Crystal & Symmetry & measured & Theory & Result \\
\hline
ScTe2 & P-3m1 & - & rev-vdW-DF2 & calculated density 5.63 g cm⁻³; energy relative to competing phases 121 meV atom⁻¹; total DOS at the Fermi energy 0.65 per eV per atom \\
ordered Cd0.5Zn0.5F2 & C2/c & - & r2SCAN & calculated density 5.72 g cm⁻³; cohesive energy of the solid 3.50 eV atom⁻¹ \\
Lu2OCl4 & Pnna & - & r2SCAN & calculated density 4.51 g cm⁻³; cohesive energy of the solid 5.23 eV atom⁻¹ \\
Ca3YSc8O16 & Pm & - & r2SCAN & calculated density 4.17 g cm⁻³; energy relative to competing phases 15 meV atom⁻¹; cohesive energy of the solid 6.82 eV atom⁻¹; total DOS at the Fermi energy 0.10 per eV per atom \\
Ga27AsN26 & F-43m & - & r2SCAN & calculated density 6.07 g cm⁻³; energy relative to competing phases 63 meV atom⁻¹; cohesive energy of the solid 4.33 eV atom⁻¹ \\
moly disilicide & Pnma & MoSi2 (I4/mmm): density = 6.2 g/cm³ (ceramic, true density) & r2SCAN & calculated density 5.98 g cm⁻³; energy relative to competing phases 8 meV atom⁻¹; cohesive energy of the solid 5.45 eV atom⁻¹; total DOS at the Fermi energy 0.07 per eV per atom \\
Rh5Bi8 & C2/m & - & r2SCAN+rVV10 & calculated density 11.82 g cm⁻³; energy relative to competing phases 43 meV atom⁻¹; cohesive energy of the solid 3.99 eV atom⁻¹; total DOS at the Fermi energy 0.53 per eV per atom \\
HfZr4Ge3 & I4/mcm & - & r2SCAN & calculated density 8.11 g cm⁻³; energy relative to competing phases 49 meV atom⁻¹; cohesive energy of the solid 5.90 eV atom⁻¹; total DOS at the Fermi energy 0.50 per eV per atom \\
LiCuMg10Zn16Te27 & R3m & - & r2SCAN & calculated density 4.86 g cm⁻³; energy relative to competing phases 40 meV atom⁻¹; cohesive energy of the solid 2.66 eV atom⁻¹ \\
Li2Ba6NF11 & P-3m1 & - & r2SCAN & calculated density 4.60 g cm⁻³; energy relative to competing phases 123 meV atom⁻¹; cohesive energy of the solid 4.91 eV atom⁻¹ \\
ScInSe3 & R3c & - & r2SCAN & calculated density 5.25 g cm⁻³; energy relative to competing phases 60 meV atom⁻¹; cohesive energy of the solid 4.07 eV atom⁻¹ \\
BaSrInTaO6 & I-4 & - & r2SCAN & calculated density 7.37 g cm⁻³; energy relative to competing phases 14 meV atom⁻¹; cohesive energy of the solid 6.09 eV atom⁻¹ \\
Dy2ZnGa2O7 & Pnnm & - & r2SCAN & calculated density 7.25 g cm⁻³; energy relative to competing phases 47 meV atom⁻¹ \\
Mg2Hf4N & P-3m1 & - & r2SCAN & calculated density 9.47 g cm⁻³; energy relative to competing phases 72 meV atom⁻¹; cohesive energy of the solid 5.39 eV atom⁻¹; total DOS at the Fermi energy 0.73 per eV per atom \\
CeTeCl & Pnma & - & r2SCAN+rVV10 & calculated density 6.09 g cm⁻³; energy relative to competing phases -34 meV atom⁻¹; cohesive energy of the solid 4.95 eV atom⁻¹ \\
ThN2 & C2/m & - & r2SCAN & calculated density 9.13 g cm⁻³; cohesive energy of the solid 6.58 eV atom⁻¹ \\
β-tin(II) tetraborate & - & density = 4.44 g/cm³ (β, calculated from X-ray cell) & r2SCAN & calculated density 4.44 g cm⁻³; energy relative to competing phases -1 meV atom⁻¹; cohesive energy of the solid 6.36 eV atom⁻¹ \\
Sr2Ti6O13 & C2/m & - & r2SCAN+U & calculated density 4.28 g cm⁻³; energy relative to competing phases 16 meV atom⁻¹ \\
Zn3In3As4Te2 & P-4m2 & - & r2SCAN+rVV10 & calculated density 5.63 g cm⁻³; energy relative to competing phases 43 meV atom⁻¹; cohesive energy of the solid 2.87 eV atom⁻¹; total DOS at the Fermi energy 0.28 per eV per atom \\
Ba3PtV4(PO4)8 & P1 & - & r2SCAN+U & calculated density 3.94 g cm⁻³; energy relative to competing phases 33 meV atom⁻¹ \\
KSr2Mg2S2F5 & I4/mmm & - & r2SCAN+rVV10 & calculated density 3.62 g cm⁻³; energy relative to competing phases 48 meV atom⁻¹; cohesive energy of the solid 4.85 eV atom⁻¹ \\
Na2MoO4 & Fddd & Na2MoO4 (cubic, H1_1 type, Fd-3m): density = 3.6 g/cm³ & r2SCAN & calculated density 3.27 g cm⁻³; energy relative to competing phases 37 meV atom⁻¹; cohesive energy of the solid 4.94 eV atom⁻¹ \\
KInHfTeSe6 & P312 & - & r2SCAN+rVV10 & calculated density 4.96 g cm⁻³; energy relative to competing phases 49 meV atom⁻¹; cohesive energy of the solid 3.76 eV atom⁻¹ \\
Hf12C8As5 & P-6m2 & - & r2SCAN & calculated density 11.60 g cm⁻³; energy relative to competing phases 51 meV atom⁻¹; cohesive energy of the solid 7.09 eV atom⁻¹; total DOS at the Fermi energy 0.35 per eV per atom \\
La8Bi7IO32 & P1 & - & r2SCAN & calculated density 7.42 g cm⁻³; energy relative to competing phases 54 meV atom⁻¹; cohesive energy of the solid 5.00 eV atom⁻¹ \\
WNi6Sn & P2_1/m & - & r2SCAN & calculated density 11.28 g cm⁻³; cohesive energy of the solid 4.97 eV atom⁻¹; total DOS at the Fermi energy 0.556 per eV per atom \\
RbTa9C9 & P4/mmm & - & r2SCAN & calculated density 12.60 g cm⁻³; energy relative to competing phases 101 meV atom⁻¹; cohesive energy of the solid 7.97 eV atom⁻¹; total DOS at the Fermi energy 0.28 per eV per atom \\
ZrMnFe & Imma & - & r2SCAN & calculated density 7.29 g cm⁻³; energy relative to competing phases 53 meV atom⁻¹; cohesive energy of the solid 4.66 eV atom⁻¹; total DOS at the Fermi energy 0.76 per eV per atom \\
Sc3Al2N2 & R-3m & - & r2SCAN & calculated density 3.42 g cm⁻³; energy relative to competing phases 170 meV atom⁻¹; cohesive energy of the solid 5.42 eV atom⁻¹; total DOS at the Fermi energy 0.49 per eV per atom \\
KLaTeSe & R3m & - & r2SCAN+rVV10 & calculated density 4.57 g cm⁻³; energy relative to competing phases 11 meV atom⁻¹; cohesive energy of the solid 4.50 eV atom⁻¹ \\
Cs2Rb6H3O & R-3m & - & r2SCAN+rVV10 & calculated density 2.54 g cm⁻³; energy relative to competing phases 66 meV atom⁻¹; cohesive energy of the solid 1.76 eV atom⁻¹; total DOS at the Fermi energy 0.26 per eV per atom \\
GdGa2 & P6/mmm & - & r2SCAN & calculated density 7.71 g cm⁻³; energy relative to competing phases -81 meV atom⁻¹; cohesive energy of the solid 3.98 eV atom⁻¹; total DOS at the Fermi energy 0.36 per eV per atom \\